Computed values

## As2 Ni5 O12 (space group C2/m, monoclinic)
DFT (r2SCAN) results
bulk modulus: 119 GPa

## La3 Sn2 Zn1 (space group Cmcm, orthorhombic)
r2SCAN+rVV10 results
bulk modulus: 55 GPa

## Li1 S2 Si1 (space group P2/m, monoclinic)
r2SCAN+rVV10 results
bulk modulus: 43 GPa

## Zr4Os2In5 (space group P2/m)
DFT (r2SCAN) results
bulk modulus: 102 GPa

## Ga3 Mg3 Zn2 (space group Pmmm, orthorhombic)
DFT (r2SCAN) results
bulk modulus: 60 GPa

## shirokshinite (KNaMg2Si4O10F2)
DFT-PBEsol results
bulk modulus: 66 GPa

## Co2 Mn1 Ni8 (space group C2/m, monoclinic)
DFT (r2SCAN) results
bulk modulus: 206 GPa

## Sb1 Se3 Y4 (space group I4/mmm, tetragonal)
DFT-PBEsol results
bulk modulus: 80 GPa

## Li3Ti2V3O10 (space group P1)
r2SCAN+U results
bulk modulus: 95 GPa

## SrPo (space group Fm-3m)
r2SCAN+rVV10 results
bulk modulus: 33 GPa

## As2 Mg1 Sr2 (space group Ibam, orthorhombic)
r2SCAN+rVV10 results
bulk modulus: 46 GPa

## Tm3Os (space group Pnma)
DFT (r2SCAN) results
bulk modulus: 75 GPa

## Li4NiFe3(PO4)4 (space group Pm)
r2SCAN+U results
bulk modulus: 102 GPa

## In2 Rh2 Sn1 (space group P-3m1, trigonal)
r2SCAN+rVV10 results
bulk modulus: 141 GPa

## Hf1 Te3 Tl2 (space group P21/m, monoclinic)
r2SCAN+rVV10 results
bulk modulus: 30 GPa

## Ge1 Pt3 Y1 (space group P4mm, tetragonal)
DFT (r2SCAN) results
bulk modulus: 132 GPa

## Ag2 Hg1 S4 Sn1 (space group Pmn21, orthorhombic)
r2SCAN+rVV10 results
bulk modulus: 59 GPa

## Pd1 Zn3 (space group I4/mmm, tetragonal)
DFT (r2SCAN) results
bulk modulus: 132 GPa

## Nd1 S3 Tb1 (space group Pnma, orthorhombic)
DFT (r2SCAN) results
bulk modulus: 84 GPa

## La1 Pt3 Si1 (space group P4mm, tetragonal)
DFT (r2SCAN) results
bulk modulus: 156 GPa

## As4 Ti3 Zr1 (space group P3m1, trigonal)
DFT (r2SCAN) results
bulk modulus: 126 GPa

## MoAl12 (space group Im-3)
DFT-PBEsol results
bulk modulus: 96 GPa

## CaCu2Si (space group P63/mmc)
DFT (r2SCAN) results
bulk modulus: 74 GPa

## half-Heusler MgPdSb (space group F-43m, cubic)
DFT (r2SCAN) results
bulk modulus: 91 GPa